First-principles data

Task: estimate the r²SCAN+SOC result for Mo substituting for Zr (Mo$_\text{Zr}$) (14-fold site) in Zr$_4$In$_2$N in I4$_1$/amd (on 1 of 16 sublattice sites).
Answer: N(E) within ~0.4 eV of E$_F$ 0.577 states/eV per atom

Q: What does r²SCAN+rVV10 give for Ge substituting for As (Ge$_\text{As}$) in BaNi$_2$As$_2$O$_8$ in R$\bar{3}$ (on 1 of 8 sublattice sites)?
A: The net spin magnetization integrated over the cell is 15 Bohr magnetons and the largest single-site spin moment (m$_{max}$) is 1.682 Bohr magnetons.

Task: estimate the HSE06 result for CoSn$_4$ (110) in Ccce (8.2 Å thick film).
Answer: N(E) within ~0.2 eV of E$_F$ 0.412 states/eV per atom

Task: estimate the PET-OMAD-S (machine-learned potential) result for PtN$_2$ in Pa$\bar{3}$.
Answer: E$_{form}$ 0.19 eV/atom

Q: What does SG4 give for neutral N at an interstitial site (N$_\text{i}$) in MgHf$_4$Zr$_5$ in P4/mmm (40-atom supercell)?
A: The N(E) within ~0.4 eV of E$_F$ is 1.211 states/eV per atom.

Q: What does LDA give for MgHgI$_2$ (11$\bar{2}$0) in R$\bar{3}$m (10.2 Å thick film)?
A: The EA is 3.59 eV.

Q: What does r²SCAN give for SrCa$_5$Ni$_3$Si$_9$ in Amm2?
A: The mean bond length at the Sr site for 9-fold coordination is 3.175 Å.

Task: estimate the HSE06 result for a neutral Y vacancy (next to 3 Sb and 3 Te) in Y6Sb2AsTe3 in P-1 (36-atom cell, from the pure elements) (remark: doubtful: it includes the strain energy of another functional's geometry).
Answer: E$_f$ 1.94 eV

Q: What does PBEsol give for a neutral Al-on-La antisite defect (Al$_\text{La}$) in MgLaCoAl$_2$ in P4/mmm (supercell size: 30 atoms, reference: pure elements)?
A: The E$_f$ is 2.48 eV.

Q: What does LDA give for V$_2$CuGa in P2$_1$/m?
A: The N(E) within ~0.4 eV of E$_F$ is 0.701 states/eV per atom.

Task: estimate the PET-MAD-S 1.6 (machine-learned potential) result for RhAu$_3$Cu$_4$ (100) in C2/m (10.0 Å thick film).
Answer: surface energy σ 1.57 J/m²

Task: estimate the SevenNet-l3i5 (machine-learned potential) result for YbBr$_2$ (110) in Pnnm (9.3 Å thick film) (remark: doubtful).
Answer: surface energy σ 0.17 J/m²

Q: What does HISS give for Bi substituting for Se (Bi$_\text{Se}$) in stannite Ag$_2$CdSnSe$_4$ (on 1 of 20 sublattice sites)?
A: The largest single-site spin moment (m$_{max}$) is 0.334 Bohr magnetons.

Q: What does PBEsol give for a thin film exposing the (101) face of Au$_2$SiTe$_4$ (slab thickness of about 10 Å, indexed in the ordered cell, Te atoms nearest the surface replaced with S)?
A: The vacuum work function is 5.28 eV.

Task: estimate the PBEsol result for the (110) surface of InGaP2 in Pmc21 (10.3 Å film).
Answer: EA 3.89 eV

Task: estimate the vdW-DF-cx result for Ru$_5$Ni$_3$ in P$\bar{6}$m2.
Answer: N(E) within ~0.4 eV of E$_F$ 1.234 states/eV per atom